tungsten diboride (R-3m), (10-14) facet | DFT-r2SCAN | surface energy per unit area: 2.22 J m-2
CsTa3O8 (R-3c), (10-11) surface | DFT-r2SCAN (remark: may be polar) | surface energy per unit area: 0.82 J m-2
AlSbO3 (R-3) | DFT-HSE06 | calculated band gap: 4.13 eV
dinickel silicide (P-62m) | DFT-r2SCAN | K_0: 216 GPa; vs measured: Ni2Si (orthorhombic Pbnm, Pnma): bulk modulus 147 GPa (x-ray diffraction)